* triclinic copper titanate (P-1, #2): r²SCAN+U elastic shear modulus 69 GPa, Young's modulus 179 GPa
* monoclinic Tc3As (C2/m, #12): GGA-PBEsol elastic shear modulus 139 GPa, Young's modulus 358 GPa
* monoclinic ruthenium tetroxide (C2/c, #15): HSE calculated minimum direct band gap 3.72 eV, calculated SOC-corrected band gap 3.67 eV
* rhombohedral Bi3Pt4Sb5 (R3, #146): r²SCAN formation energy -0.42 eV per atom
* Cu2AuAl3O6 (P-3m1): r²SCAN net magnetic moment μ 0.00 μ_B/atom
* rock-salt magnesium sulfide: EOM-CCSD mean photon energy of the F-centre absorption band by equation-of-motion CCSD 3.52 eV, lowest F-center absorption energy (EOM-CCSD) 3.52 eV, F-centre absorption band splitting by equation-of-motion CCSD 0.00 eV
* monoclinic GaPt4Rh2Th2 (C2/m, #12): r²SCAN formation energy -1.03 eV per atom
* orthorhombic Au17Ag6Ni (Immm, #71): r²SCAN (remark: the magnetic order is undecided) max. atomic moment 0.14 Bohr magnetons, saturation magnetization 0.00 T, absolute DOS spin polarization at EF 3 %, ferromagnetic stabilization energy relative to the lowest competing magnetic order 0.0 meV per magnetic atom
* orthorhombic Cd2PtLa (Cmcm, #63), (113) facet: r²SCAN+rVV10 work function φ 3.72 eV
* KIrGe (P4/nmm): r²SCAN+rVV10 net magnetic moment μ 0.00 μ_B/atom
* trigonal La8C3N12 (P-31m, #162), (2-1-12) facet: r²SCAN (remark: on (2−1−12), C next to La, H to La and N) r²SCAN barrier height Eb for dissociative chemisorption of gaseous CH4 0.54 eV, r²SCAN barrier height ΔE‡ for dissociating adsorbed CH4 0.70 eV, DFT-r2SCAN transition-state energy for bond cleavage in CH4 0.54 eV
* triclinic Ta7BiCs8Si8S40 (P1, #1): HSEsol calculated Eg 0.88 eV
* NaFe10Co12Bi2 (P4/mmm): r²SCAN volume 13.7 Å³ per atom
* orthorhombic NbUB2 (Cmcm, #63), non-spin-polarized: r²SCAN volume 13.5 Å³ per atom
* tetragonal SnIr2Hf2Te (P-4m2, #115): HSE calculated Eg 1.07 eV
* Ag2CdSiTeSe3 (Cm): r²SCAN+rVV10 ρ_calc 5.64 g cm⁻³, formation energy ΔEcp relative to the most competing phases 62 meV atom⁻¹, cohesive energy per atom 3.23 eV per atom
* rhombohedral Al4Zr3C6 (R-3m, #166): r²SCAN formation energy -0.58 eV per atom
* triclinic W4Mg3Se4S4Cl6 (P1, #1): G0W0 with spin-orbit coupling calculated Eg 2.15 eV
* cubic La2SrO4 (Fd-3m, #227), Ni_i: r²SCAN, against HSE06's band edges donor ionization energy 2.26 eV, deepest defect level measured from the nearest band edge 2.35 eV, acceptor energy level EA measured from the top of the valence band 4.88 eV
* CeThO4 (Cmmm): HSE calculated minimum direct band gap 3.96 eV, ρ_calc 7.40 g cm⁻³, formation energy ΔEcp relative to the most competing phases 182 meV atom⁻¹
* monoclinic ZnMg3O4 (Cm, #8): evGW0 from r²SCAN minimum direct band gap (evGW0) 5.84 eV
* MgZnTa2Nb2O12 (Cm): r²SCAN ρ_calc 6.68 g cm⁻³, formation energy ΔEcp relative to the most competing phases 21 meV atom⁻¹, cohesive energy per atom 6.54 eV per atom
* tetragonal HgMg3Se4 (I-42m, #121): r²SCAN+rVV10 volume 26.7 Å³ per atom
* tetragonal Bi2SCl4 (I4/mcm, #140): r²SCAN+D4 formation energy -0.93 eV per atom